Task: estimate the r2SCAN ΔSCF on r2SCAN+rVV10 geometries result for a Mo atom (in MoO2; bonded to 2 O, and to 3 O of the surface) of the adsorbed product of the step O-H* + O-MoO2Cl* → (O)2MoO2* + HCl (earlier: MoO2Cl2 binds at O-H and loses Cl as HCl) on hydroxylated monoclinic HfO2(-111) surface (2.3 terminal OH/nm², 2.3 bridging OH/nm²) (adsorbed at an areal density of 0.76/nm²) (remark: its lab check passed, but had no case like this; its calibration, in a metal, may not carry over; the product may have lower forms; functionals disagree widely; less sure for a transition metal in a compound).
Answer: core-level Mo 3d5/2 binding energy (from the vacuum level of the adsorbate-free surface, calibrated to one measured line) 237.00 eV

Q: What does ωB97M-V/SMD//B3LYP-D4 give for the second transition state in the aqueous cleavage of the Si-O bond of Si(NH2)3-OSiH3 (a cluster model of silicon oxynitride) by HF with H3PO4 (3 further explicit waters, etchant at 1 mol/L, its parts already together, associative path; at this point: H transfer)?
A: The Si-O Wiberg bond order (bond to the leaving group) is 0.71, the intrinsic atomic orbital charge on the central Si is 1.83 e and the intrinsic atomic orbital charge on the leaving O is -1.01 e.

Task: estimate the optB88-vdW//rev-vdW-DF2 result for the reaction Ru(acac)2(CO)2* + H* → Ru(acac)(CO)2* + Hacac* on Al-terminated RuAl(100) (Hacac: acetylacetone (enol), acac: acetylacetonate) (remark: this method puts whole depositions too far uphill).
Answer: reaction energy (each species adsorbed separately) -1.32 eV

Task: estimate the optB88-vdW on rev-vdW-DF2 geometries result for an ordered monolayer of the thiol C11H22S (R-SH → RS* + ½ H2, R = undec-10-enyl) on clean Co(0001) (5.44 × 10¹⁴ molecules/cm², 2 per cell) (remark: not checked against measurements; uncertain by about 0.2 μB).
Answer: change in the ferromagnetic slab's spin moment on coating -0.5 μB per molecule

Task: estimate the r2SCAN-D4/SMD//B3LYP-D4 result for Si-O bond cleavage in Si(OH)2-O of ring Si(OH)2O(SiH2O)3 by HF in water (SiO2 cluster model) (with 3 extra explicit water molecules and 1 M etchant, via an associative route other than the lowest route identified) (remark: this method missed its lab check).
Answer: Gibbs energy barrier at 25 °C (largest rise from the reactants or any minimum reached first) 48.9 kJ/mol

Q: What does DFT (PBEsol) give for Cu substituting for Al at the coincidence interface of NiAl(110) with Si-terminated 3C-SiC(111) (one solute atom per 1.16 nm², matched at 10:14 surface cells, rotated by 10.9°, SiC strained by 1.4% and -0.6%) (remark: the same calculation in r2SCAN missed its lab check; an idealized interface, with no sites tried inside the SiC)?
A: The Rice-Wang change in the work of separation per solute atom (negative if embrittling) (solute on the NiAl fracture surface) is 0.36 eV.

Q: What does r2SCAN+rVV10 with HSE06 band edges give for a rhodium substitutional on indium (Rh_{In}) in cubic ordered In0.75Al0.25As in P-43m (alloy with ordered site occupancies) (remark: spin-orbit coupling matters here, and is left out; less sure for a partly filled d or f shell; a charge may not be stable)?
A: The transition level above valence band (+2/+1) is 0.13 eV, the transition level below conduction band (+2/+1) is 0.90 eV, the transition level above valence band (0/-1) is 0.96 eV and the transition level below conduction band (0/-1) is 0.08 eV.

Q: What does r2SCAN+rVV10 give for the removal of one surface atom as PI3(g) on I/InP(110) with 5.4 I atoms nm⁻² adsorbed on the originally clean surface (1.47 nm² surface cell) (remark: not checked against measurements; a rebuilt layer, which a real surface needn't reach; an upper bound)?
A: The removal energy (at the easiest site found, with any ligands taken from the surface) is 4.10 eV.

Task: estimate the r2SCAN meta-GGA result for an O atom (bonded to 1 In and 3 Zn; 3.95 Å from the defect) at interstitial H (charge -1; as a hydroxyl; nearest metals Zn at 2.4 Å, Ga at 2.6 Å, Zn at 2.6 Å, Ga at 2.7 Å and Zn at 2.8 Å) in amorphous 1:1:4 indium-gallium-zinc oxide (remark: not checked against measurements; a learned potential made the glass; the structure isn't a minimum in HSE06; it may ionize in a larger cell; metals trap two of the electrons, and in HSE06 such forms are almost never as stable as charge +1; includes a lasting rearrangement of the glass; without the cell's charged background, about 0.2 eV higher per unit of positive charge; with the core hole its sign may differ).
Answer: initial-state O 1s binding-energy shift (relative to its element's mean in the defect-free film) 0.15 eV and initial-state O 1s binding-energy shift (relative to the same atom without the defect) -0.11 eV

Task: estimate the r2SCAN meta-GGA result for a tin substitutional on selenium (Sn_{Se}) in cubic ordered Mg0.25Zn0.75Se in P-43m (alloy with ordered site occupancies) (remark: a lower state may be missing; the spin is unsure).
Answer: unpaired electrons (charge +4) 0.0

Q: What does LAK on r2SCAN geometries give for an O atom (bonded to 2 In and 2 Zn; 3.95 Å from the defect) at an O vacancy (charge 0; the missing O was bonded to 3 In and 1 Zn; nearest metals In at 1.2 Å, In at 2.2 Å, In at 2.4 Å, Zn at 2.6 Å and In at 3.6 Å) in non-crystalline In-Zn oxide of metal composition In:Zn = 2:1 (remark: such values missed their lab check; a learned potential made the glass; it may ionize in a larger cell)?
A: The quadrupole coupling C_Q of ¹⁷O is 3.23 MHz.

Q: What does PBEsol on r2SCAN geometries give for Rh on Mo's site in Mo2C in Pbcn (rich limits set by the pure elements or spontaneous vacancies, ignoring other compounds) (remark: not checked against measurements)?
A: The solution energy (Mo-rich, Rh from bulk Rh) is 0.99 eV and the solution energy (C-rich, Rh from bulk Rh) is 0.68 eV.

Q: What does DD-PBE0 on HSE06 geometries give for the chlorine-aluminum pair (Cl_{O}–Al_{Zr}) in baddeleyite (ZrO2) (charge -1, spin 1/2, on the O site with 3 Zr at a mean 2.09 Å, about C1 symmetry, nucleus: Zr with 7 O at 2.05 to 2.31 Å, 5.65 Å from the atom with the most spin)?
A: The net spin on the atom (in its Voronoi cell) is 0.007 electrons.

Q: What does DD-r2SCAN give for the nitrogen-boron pair (N_{Ge}–B_{Ge}) in α-Ge (M_tot = 0 μ_B at q = 0, M_tot = 1 μ_B at q = -1) (remark: the pair isn't bound at some charges; such barriers missed their lab check, and real ones can be far lower)?
A: The Marcus capture barrier (electron capture at charge 0) is 0.09 eV and the Marcus capture barrier (hole capture at charge -1) is 0.66 eV.

Task: estimate the r2SCAN ΔSCF on r2SCAN+rVV10 geometries result for a surface N atom (bonded to 2 Si, and to Si of the adsorbate; 0.2 Å below the adsorbate-free surface's top heavy atom; one of 2 alike) beside reacted trisilylamine (split into H6NSi3 (on N and Si) and 3 × H (on Si)) on clean β-Si3N4(0001) surface (adsorbed at an areal density of 0.67/nm²) (remark: its lab check passed, but had no case like this; the surface is metastable, as it has a lower form; other products may be lower).
Answer: core-level N 1s binding energy (from the vacuum level of the adsorbate-free surface, calibrated to one measured line) 403.91 eV, core-level N 1s binding-energy shift (relative to the substrate's own line) 1.27 eV, initial-state part of the N 1s shift (relative to the substrate's own line) 1.35 eV and final-state (screening) part of the N 1s shift (relative to the substrate's own line) -0.08 eV

Task: estimate the r2SCAN+rVV10 with HSE06 band edges result for the silver interstitial (Ag_{i}) in 2H-MoSe2 (remark: a lower state may be missing; less sure for a partly filled d or f shell; may be too deep; only probably shallow).
Answer: transition level above valence band (+1/0) 1.32 eV and transition level below conduction band (+1/0) 0.07 eV

Q: What does PBEsol ΔSCF on r2SCAN+rVV10 geometries give for a surface Ir atom (bonded to 9 Ir, and to Cl and Ti of the adsorbate; 0.1 Å above the adsorbate-free surface's top heavy atom; one of 2 alike) beside the adsorbed product of the step TiCl4 → TiCl3* + Cl* on clean Ir(111) (adsorbed at an areal density of 0.98/nm²) (remark: its lab check passed, but had no case like this; the product may have lower forms)?
A: The core-level Ir 4f7/2 binding energy (from the Fermi level, calibrated to one measured line) is 60.47 eV and the core-level Ir 4f7/2 binding-energy shift (relative to the substrate's own line) is -0.34 eV.

Q: What does DFT-LDA give for polar orthorhombic (Pca21) HfO2 with Sc on 6.25% of the cation sites and P on 6.25% of the cation sites (zero stress, single Hf28Sc2P2O64 SQS, single domain, axis 1 ∥ long axis, axis 3 ∥ P (fluorite reference)) (remark: not checked against measurements)?
A: The elastic constant C11 is 327 GPa, the elastic constant C22 is 342 GPa, the elastic constant C33 is 371 GPa, the elastic constant C23 is 126 GPa, the elastic constant C13 is 118 GPa and the elastic constant C12 is 126 GPa.

Task: estimate the rev-vdW-DF2 result for Sc(acac)3 adsorbed on Al/Sc-terminated Al3Sc(111) precovered with 2.5 CH3CH(CH2)CH3 per nm² (2.03 nm² cell, acac: acetylacetonate) (remark: a rough estimate, and no saddle).
Answer: energy to press the molecule through the layer, relative to the gas 0.13 eV

Q: What does r2SCAN ΔSCF on r2SCAN+rVV10 geometries give for a surface O atom (bonded to 2 Al, and to Hf of the adsorbate; accepting an H bond from O; level with the adsorbate-free surface's top heavy atom) beside the adsorbed product of the step O-H* + Hf(NEtMe)4 → O-Hf(NEtMe)3* + HNEtMe on hydroxyl-terminated α-Al2O3(0001) at a bridging OH coverage of 15.3 nm⁻² (adsorbed at an areal density of 0.73/nm²) (remark: its lab check passed, but had no case like this; the product may have lower forms)?
A: The core-level O 1s binding-energy shift (relative to the substrate's own line) is -0.78 eV, the initial-state part of the O 1s shift (relative to the substrate's own line) is -0.57 eV and the final-state (screening) part of the O 1s shift (relative to the substrate's own line) is -0.21 eV.

Q: What does r2SCAN with a full core hole give for an O atom (neighbours Zn at 1.95 Å (which has 4 O), In at 2.14 Å (6 O), In at 2.15 Å (5 O), In at 2.47 Å (6 O)) in non-crystalline In-Zn oxide of metal composition In:Zn = 5:1 (non-defective cell, melt-quench realization 1, spectrum broadened by 1 eV, photon energies calibrated using the experimental ZnO peak) (remark: such values missed their lab check; a learned potential made the glass)?
A: The onset of the O K-edge absorption (where the cross-section reaches 0.25 Mb) is 531.45 eV, the centroid of the O K-edge absorption (over 528 to 548 eV) is 538.51 eV, the peak energy of the O K-edge absorption (1st of 3 peaks) is 533.4 eV, the peak energy of the O K-edge absorption (2nd of 3 peaks) is 536.2 eV and the peak energy of the O K-edge absorption (3rd of 3 peaks) is 540.3 eV.

Q: What does transition-state theory on PBEsol give for a single C atom adsorbed on Al(100) (remark: the same calculation in r2SCAN+rVV10 missed its lab check on barriers; the prefactor is assumed, and may be tenfold off)?
A: The rate per path of hopping in the easiest direction (25 °C) is 0.96 s⁻¹, the rate per path of hopping in the easiest direction (100 °C) is 450 s⁻¹, the rate per path of hopping in the easiest direction (250 °C) is 540000 s⁻¹ and the rate per path of hopping in the easiest direction (400 °C) is 3e+07 s⁻¹.

Task: estimate the DFT (PBEsol) result for the band of the symmetric C-H stretch of CH3 bonded to O (3 modes per cell) at the reacting site before the step O-H* + O-Hf(OMe)3* → (O)2Hf(OMe)2* + MeOH (earlier: Hf(OMe)4 monomer binds at O-H and loses OMe as MeOH) on a-SiO2 with 4.1 surface OH sites per nm² (cell area 1.5 nm²) (remark: one small patch, and a learned potential made the glass).
Answer: mean length of the stretching bonds 1.107 Å

Q: What does scalar-relativistic ωB97M-V give for a single gas-phase pair of neutral Hf and Tl atoms (lowest-energy electronic solution found, classical scattering integral over the repulsive part of the pair potential, energy as E_CM) (remark: not checked against measurements)?
A: The momentum-transfer cross section (at 100 eV) is 5.85 Å², the momentum-transfer cross section (at 300 eV) is 3.79 Å², the momentum-transfer cross section (at 1000 eV) is 2.24 Å² and the momentum-transfer cross section (at 3000 eV) is 1.31 Å².